Cl adsorbed on clean ZrN(100), coverage 4.8 nm⁻², cell area 0.84 nm²; rev-vdW-DF2//r2SCAN+rVV10; φ: 5.73 eV; work-function difference, modified minus unmodified surface: 3.01 eV
the aqueous cleavage of the Sc-O bond of Sc(OH)2(H2O)-OSi(OH)3 (a cluster model of a silicate of Sc) by HF with H3O⁺, 3 further explicit waters, etchant at 1 mol/L, its parts already together, a path on which the metal first binds the new group; ωB97M-V/C-PCM//B3LYP-D4 (remark: this method missed its lab check; the change with temperature is unreliable; the metal has fewer neighbors than in many solids, so may react far more easily than its film; the metal may hold too few waters; ωB97M-V's barriers on metals are below measured ones; forms with a further bridge, which can be much lower, were left out); base-10 logarithm of the per-bond Eyring rate in s⁻¹ at 80 °C and a pre-associated etchant concentration of 1 mol L⁻¹: 5.3
amorphous oxide of Ga and Zn in the atomic ratio 1:5, Zn atom (with a share of the trapped electrons; neighbours O at 1.99, 2.05 and 2.10 Å; nearest metal Zn at 2.61 Å; 1.9 Å from the defect) at an O vacancy holding one H (charge -1; as H on metal; the missing O was bonded to 4 Zn; nearest metals Zn at 1.9 Å, Zn at 2.0 Å, Zn at 2.1 Å, Zn at 2.2 Å and Zn at 3.4 Å); r2SCAN ΔSCF (remark: not checked against measurements; a learned potential made the glass; it may ionize in a larger cell; metals trap two of the electrons, and in HSE06 such forms are almost never as stable as charge +1; without the cell's charged background, about 0.2 eV higher per unit of positive charge); EB(Zn 2p) − ⟨EB(Zn 2p, defect-free film)⟩: -0.37 eV
amorphous In-Ga-Zn oxide (In:Ga:Zn = 3:1:2), O atom (neighbours Ga at 1.82 Å (which has 4 O), Zn at 2.00 Å (3 O), In at 2.11 Å (5 O), Zn at 2.24 Å (6 O); 2.41 Å from the defect) at an O vacancy holding one H (charge -1; as H on metal; the missing O was bonded to 1 In and 2 Zn; nearest metals Zn at 1.8 Å, In at 1.9 Å, Zn at 1.9 Å, In at 3.1 Å and Ga at 3.5 Å); HSE06 on r2SCAN geometries (remark: such values missed their lab check; a learned potential made the glass; it may ionize in a larger cell; metals trap two of the electrons, and in HSE06 such forms are almost never as stable as charge +1; the sign means little, as η is near 1); ¹⁷O NMR quadrupolar coupling parameter C_Q: 2.50 MHz; ηQ: 0.86
isolated Co adatom at a close-packed step edge of Mo(110); transition-state theory on r2SCAN+rVV10 (remark: this method missed its lab check on barriers; the search for paths was incomplete; a saddle lies slightly off the traced path; functionals disagree on its spin; the slab's magnetism may be an artefact; the prefactor is assumed, and may be tenfold off); kex,down per path (T = 25 °C): 0.00094 s⁻¹; kex,down per path (T = 100 °C): 1.2 s⁻¹; kex,down per path (T = 250 °C): 4000 s⁻¹; kex,down per path (T = 400 °C): 370000 s⁻¹
MoF₅* + SiCl₃* -> MoF₄* + SiCl₃F* on Si-terminated Mo₅Si₃ (110); harmonic transition-state theory on r2SCAN+rVV10//rev-vdW-DF2 (remark: the same calculation in rev-vdW-DF2 missed its lab check on barriers; a much lower path may exist; further bonds break past the saddle); log10 of the forward rate constant in s⁻¹ at 200 °C, per site at unit coverages: -4.1; log10 of the forward rate constant in s⁻¹ at 300 °C, per site at unit coverages: -1.1; log10 of the forward rate constant in s⁻¹ at 400 °C, per site at unit coverages: 1.0; base-10 logarithm of the per-site reverse rate constant in s⁻¹ at 300 °C and unit coverages: 2.4
Ni (Fm-3m), interstitial I, ferromagnetic, I takes a site of Ni and pushes that atom out, under 1 bar each of HI and H2, if no compound forms; RPBE (remark: not checked against measurements; the lowest interstitial has a host atom off its site, which may take a high barrier to reach; in the undisturbed crystal it would dissolve less, bind to vacancies more strongly and perhaps move faster; the small cell strains the interstitial, raising its energy); common logarithm of the equilibrium I-to-host atom ratio in solid solution at 100 °C: -96.6; common logarithm of the equilibrium I-to-host atom ratio in solid solution at 400 °C: -55.1; common logarithm of the equilibrium I-to-host atom ratio in solid solution at 800 °C: -35.8
Ga on Si's site near the interface of amorphous SiO2 on amorphous InGaZnO4 (model 2), 0.6 Å into the amorphous SiO2 from interface 1, at a site bonded to 4 O; HISS (remark: one site in one model; the same calculation in HSE06 missed its lab check); defect level (0/-1) above EV of a-InGaZnO₄: 1.37 eV
Cr monomer on Au(100); transition-state theory on RPBE with r2SCAN+rVV10's prefactor (remark: the same calculation in r2SCAN+rVV10 missed its lab check on barriers; the prefactor is assumed, and may be tenfold off; only a scale, as the barrier is under 3 kT); single-path rate of place exchange between adatom and surface atom at 400 °C: 3e+11 s⁻¹
bare Ru(0001) surface, one impact of a neutral 50 eV Ar atom, 0 K slab, normal-incidence trajectory whose line lies 1.49 Å and 1.54 Å from two Ru atoms at the top, taken at the projectile's force maximum; RPBE on r2SCAN geometries (remark: not checked against measurements; one trajectory, not a mean); relative potential energy (reference: substrate at rest, projectile far from the surface): 22.39 eV
amorphous oxide of Ga and Zn in the atomic ratio 1:2, Zn atom (bonded to 4 O; 2.39 Å from the defect) at interstitial H (charge -1; as a hydroxyl; nearest metals Zn at 2.3 Å, Zn at 2.4 Å, Zn at 2.4 Å, Zn at 2.7 Å and Ga at 2.9 Å); LAK on r2SCAN geometries (remark: such values missed their lab check; a learned potential made the glass; it may ionize in a larger cell; metals trap two of the electrons, and in HSE06 such forms are almost never as stable as charge +1; includes a lasting rearrangement of the glass); C_Q(⁶⁷Zn): -24.9 MHz
gaseous c-C5F8, name: octafluorocyclopentene; binary-encounter-Bethe (BEB) theory on G0W0 levels//ωB97X-D3(BJ) (remark: not checked against measurements); Maxwellian EII rate coefficient at kT_e = 2 eV: 5.5e-17 m³/s; Maxwellian EII rate coefficient at kT_e = 3 eV: 7.5e-16 m³/s; Maxwellian EII rate coefficient at kT_e = 5 eV: 8e-15 m³/s; Maxwellian EII rate coefficient at kT_e = 10 eV: 6.4e-14 m³/s